| crystal | space group | functional | interband ε2 (3 eV) | interband ε2 (5 eV) |
|---|---|---|---|---|
| Li5ScSn6 | P2/m | DFT (r2SCAN) | 11 | 6.0 |
| Sc3PdAuIn3 | P-6 | DFT (r2SCAN) | 13 | 8.5 |